DFT results

r²SCAN+rVV10 predicts that a perovskite cell of 8 BaTiO3 units with co-substitution of 2 Ba by Y and 2 Ti by Al (one fully relaxed SQS supercell, Cm symmetry, a_pc ≤ b_pc ≤ c_pc) (remark: not checked against measurements; includes local shifts around the defects) has a mean Ti polar displacement ⟨u_a⟩ of 0.025 angstrom, a site-averaged Ti polar displacement δ_b of 0.025 angstrom and a c component of the average Ti polar displacement of 0.131 angstrom.
LDA predicts that Nd-substituted BaTiO3 perovskite (2 Nd replacing Ba, 1 Ba vacancy, 8-f.u. cell) (minimum-energy configuration among those sampled, fully optimized, P4mm symmetry, a ≤ b ≤ c in pseudocubic notation) (remark: not checked against measurements; includes local shifts around the defects) has a mean Ti polar displacement ⟨u_a⟩ of 0.000 angstrom, a site-averaged Ti polar displacement δ_b of 0.000 angstrom and a c component of the average Ti polar displacement of 0.098 angstrom.
LDA gives rutile-phase TiO2 containing 1 B and 1 Ta in place of Ti atoms per 16 formula units (lowest-energy configuration found, relaxed to zero stress, space group P1, parent rutile axes with a ≤ b) (remark: not checked against measurements; the rutile cell can't hold a distortion that may lower it; undoped rutile TiO2 comes out much too soft; includes local shifts around the defects) a mean Ti polar displacement ⟨u_a⟩ of 0.010 angstrom, a site-averaged Ti polar displacement δ_b of 0.024 angstrom and a c component of the average Ti polar displacement of 0.013 angstrom.
LDA gives rutile-phase TiO2 containing 1 Dy and 1 Ta in place of Ti atoms per 16 formula units (most stable configuration found, cell and ions fully relaxed, Cm symmetry, ideal rutile axes (a ≤ b)) (remark: not checked against measurements; the rutile cell can't hold a distortion that may lower it; functionals disagree on how polar it is; undoped rutile TiO2 comes out much too soft; includes local shifts around the defects) a mean Ti polar displacement ⟨u_a⟩ of 0.001 angstrom, a site-averaged Ti polar displacement δ_b of 0.001 angstrom and a c component of the average Ti polar displacement of 0.013 angstrom.
r²SCAN+rVV10 gives Zr-substituted perovskite PbTiO3 (1 Zr on Ti sites per 8 formula units) (fully relaxed, P4mm, pseudocubic setting, a ≤ b ≤ c) (remark: not checked against measurements; functionals give different forms of the perovskite cell; includes local shifts around the defects) a mean Ti polar displacement ⟨u_a⟩ of 0.000 angstrom, a site-averaged Ti polar displacement δ_b of 0.000 angstrom and a c component of the average Ti polar displacement of 0.342 angstrom.
PBEsol predicts that perovskite-type BaTiO3 in which 1 Ba are replaced by La and 1 Ba by K, per 8 formula units (lowest-energy configuration found, zero stress, space group Cm, pseudocubic axes with a ≤ b ≤ c) (remark: not checked against measurements; includes local shifts around the defects) has a mean Ti polar displacement ⟨u_a⟩ of 0.084 angstrom, a site-averaged Ti polar displacement δ_b of 0.084 angstrom and a c component of the average Ti polar displacement of 0.102 angstrom.
PBEsol predicts that Ruddlesden-Popper Sr5Ti4O13 with 2 Al for Ti and 1 O vacancy in 2 formula units (lowest arrangement found, stress-free, space group C2, the ideal Ruddlesden-Popper cell's axes a ≤ b) (remark: not checked against measurements; includes local shifts around the defects) has a mean Ti polar displacement ⟨u_a⟩ of 0.000 angstrom, a site-averaged Ti polar displacement δ_b of 0.000 angstrom and a c component of the average Ti polar displacement of 0.037 angstrom.
LDA gives a perovskite cell of 8 BaTiO3 units with co-substitution of 1 Ba by Nd and 1 Ti by Al (one quasirandom cell at its zero-stress lattice parameters, R3m space group, pseudocubic axes ordered a ≤ b ≤ c) (remark: not checked against measurements; includes local shifts around the defects) a mean Ti polar displacement ⟨u_a⟩ of 0.042 angstrom, a site-averaged Ti polar displacement δ_b of 0.042 angstrom and a c component of the average Ti polar displacement of 0.042 angstrom.
PBEsol gives a periodic (110) heterostructure of alternating BaTiO3 and BaZrO3 perovskite layers (1 cation planes alternating with 1, at zero stress, P4mm space group, pseudo-cubic axes ordered a ≤ b) (remark: not checked against measurements) a mean Ti polar displacement ⟨u_a⟩ of 0.000 angstrom, a site-averaged Ti polar displacement δ_b of 0.000 angstrom and a c component of the average Ti polar displacement of 0.214 angstrom.
PBEsol predicts that a periodic (111) heterostructure of alternating BaTiO3 and BaZrO3 perovskite layers (cation planes per layer: 3 and 1 alternating, stress: 0, space group: P1, axes: pseudocubic, a ≤ b ≤ c) (remark: not checked against measurements; functionals give different space groups) has a mean Ti polar displacement ⟨u_a⟩ of 0.055 angstrom, a site-averaged Ti polar displacement δ_b of 0.064 angstrom and a c component of the average Ti polar displacement of 0.090 angstrom.
LDA predicts that rutile TiO2 with 1 In for Ti and 1 Ta for Ti in 16 formula units (lowest arrangement found, stress-free, space group Cm, the ideal rutile cell's axes a ≤ b) (remark: not checked against measurements; the rutile cell can't hold a distortion that may lower it; functionals disagree on how polar it is; undoped rutile TiO2 comes out much too soft; includes local shifts around the defects) has a mean Ti polar displacement ⟨u_a⟩ of 0.008 angstrom, a site-averaged Ti polar displacement δ_b of 0.008 angstrom and a c component of the average Ti polar displacement of 0.003 angstrom.
r²SCAN+rVV10 predicts that rutile-phase TiO2 containing 1 Bi and 1 Ta in place of Ti atoms per 16 formula units (lowest-energy configuration found, relaxed to zero stress, space group P1, parent rutile axes with a ≤ b) (remark: not checked against measurements; the rutile cell can't hold a distortion that may lower it; functionals disagree on how polar it is; undoped rutile TiO2 comes out much too soft; includes local shifts around the defects) has a mean Ti polar displacement ⟨u_a⟩ of 0.020 angstrom, a site-averaged Ti polar displacement δ_b of 0.020 angstrom and a c component of the average Ti polar displacement of 0.017 angstrom.
r²SCAN+rVV10 predicts that Ce-substituted perovskite BaTiO3 (1 Ce on Ti sites per 8 formula units) (fully relaxed, R3m, pseudocubic setting, a ≤ b ≤ c) (remark: not checked against measurements; includes local shifts around the defects) has a mean Ti polar displacement ⟨u_a⟩ of 0.133 angstrom, a site-averaged Ti polar displacement δ_b of 0.133 angstrom and a c component of the average Ti polar displacement of 0.133 angstrom.
r²SCAN+rVV10 predicts that Ti-site co-substituted CaTiO3 perovskite (1 In + 1 Nb, 8-f.u. cell) (lowest-energy config. found, stress = 0, SG P1, pseudocubic a ≤ b ≤ c) (remark: not checked against measurements; includes local shifts around the defects) has a mean Ti polar displacement ⟨u_a⟩ of 0.019 angstrom, a site-averaged Ti polar displacement δ_b of 0.042 angstrom and a c component of the average Ti polar displacement of 0.068 angstrom.
r²SCAN+rVV10 gives Sr5Ti4O13 in the Ruddlesden-Popper structure with 2 substitutional Sn on the Ti sublattice per 2-formula-unit cell (lowest arrangement found, stress-free, space group Aea2, the ideal Ruddlesden-Popper cell's axes a ≤ b) (remark: not checked against measurements; functionals disagree on whether it's polar; its symmetry isn't settled; includes local shifts around the defects) a mean Ti polar displacement ⟨u_a⟩ of 0.000 angstrom, a site-averaged Ti polar displacement δ_b of 0.000 angstrom, a c component of the average Ti polar displacement of 0.008 angstrom and an ionic dipole moment per unit volume from formal charges of 0.0 μC/cm².
r²SCAN+rVV10 predicts that perovskite CaTiO3 with 1 Zn for Ti and 2 La for Ca in 8 formula units (lowest arrangement found, stress-free, space group P1, pseudocubic axes a ≤ b ≤ c) (remark: not checked against measurements; the perovskite cell's tilts and polarity may come from its cation order; includes local shifts around the defects) has a mean Ti polar displacement ⟨u_a⟩ of 0.001 angstrom, a site-averaged Ti polar displacement δ_b of 0.006 angstrom and a c component of the average Ti polar displacement of 0.058 angstrom.
PBEsol gives rutile TiO2 with 3 B for Ti and 1 interstitial B in 12 formula units (lowest arrangement found, stress-free, space group P1, the ideal rutile cell's axes a ≤ b) (remark: not checked against measurements; the rutile cell is partly reconstructed; the rutile cell can't hold a distortion that may lower it; undoped rutile TiO2 comes out much too soft; includes local shifts around the defects) a mean Ti polar displacement ⟨u_a⟩ of 0.017 angstrom, a site-averaged Ti polar displacement δ_b of 0.003 angstrom and a c component of the average Ti polar displacement of 0.030 angstrom.
PBEsol predicts that B/F co-substituted rutile TiO2 (1 Ti-site B and 1 O-site F per 16 f.u.) (lowest-energy configuration found, relaxed to zero stress, space group P1, parent rutile axes with a ≤ b) (remark: not checked against measurements; the rutile cell can't hold a distortion that may lower it; undoped rutile TiO2 comes out much too soft; includes local shifts around the defects) has a mean Ti polar displacement ⟨u_a⟩ of 0.005 angstrom, a site-averaged Ti polar displacement δ_b of 0.023 angstrom and a c component of the average Ti polar displacement of 0.021 angstrom.
r²SCAN+rVV10 gives (Al, Nb) co-doped Ruddlesden-Popper Sr5Ti4O13 (1 Al and 1 Nb on Ti sites per 2 formula units) (lowest-energy arrangement found, stress-free, space group C2, axes of the ideal Ruddlesden-Popper cell with a ≤ b) (remark: not checked against measurements; includes local shifts around the defects) a mean Ti polar displacement ⟨u_a⟩ of 0.000 angstrom, a site-averaged Ti polar displacement δ_b of 0.000 angstrom, a c component of the average Ti polar displacement of 0.005 angstrom and an ionic dipole moment per unit volume from formal charges of 0.1 μC/cm².
PBEsol predicts that Er/F co-substituted anatase TiO2 with 1 Er on the Ti sublattice and 1 F on the O sublattice per 16 f.u. (lowest-energy configuration found, zero stress, space group Pm, axes of the ideal anatase cell with a ≤ b) (remark: not checked against measurements; functionals disagree on whether it's polar; includes local shifts around the defects) has a mean Ti polar displacement ⟨u_a⟩ of 0.000 angstrom, a site-averaged Ti polar displacement δ_b of 0.007 angstrom and a c component of the average Ti polar displacement of 0.020 angstrom.